Computed values

Q: What does vdW-DF-cx give for a (100)-oriented Co<sub>4</sub>Ni<sub>3</sub> surface (Immm) (3.6 Å film)?
A: The N(E) within ~0.2 eV of E<sub>F</sub> is 1.446 states/eV per atom, the spin polarization around the Fermi energy is -76.05 % and the largest local magnetic moment (spin contribution) is 1.881 μB.